DFT results

Calculations on the (Si_Al–Ge_Al) defect complex in w-AlN (charge +1, spin 1/2, about Cs symmetry, nucleus: Al with 4 N at 1.88 to 1.90 Å, 6.21 Å from the atom with the most spin, mean of 2 alike) with PBEsol on HSE06 geometries (remark: this charge is never the stable one; rough, as it's sensitive to the k-mesh; the isotropic part lacks core polarization) yield an isotropic component of the aluminum-27 hyperfine interaction of 13.4 MHz and a b(²⁷Al) = (A∥ − A_iso)/2 of 0.17 MHz.

With PBEsol on HSE06 geometries, we obtain for the (Zr_Al–Zn_Al) defect complex in sapphire (Al₂O₃) (charge +1, spin 1/2, about C1 symmetry, nucleus: Al with 6 O at 1.85 to 1.96 Å, 1.93 Å from the atom with the most spin) (remark: the isotropic part lacks core polarization) an isotropic component of the aluminum-27 hyperfine interaction of -11.3 MHz and a b(²⁷Al) = (A∥ − A_iso)/2 of 0.58 MHz.

With PBEsol on HSE06 geometries, we obtain for the (V_O–Al_Si) defect complex in HfSiO₄ (#141) (charge 0, spin 1/2, about Cs symmetry, nucleus: Al with 3 O at 1.72 Å, part of the defect and with the most spin) (remark: the isotropic part lacks core polarization) an isotropic component of the aluminum-27 hyperfine interaction of 316 MHz and a b(²⁷Al) = (A∥ − A_iso)/2 of 25.2 MHz.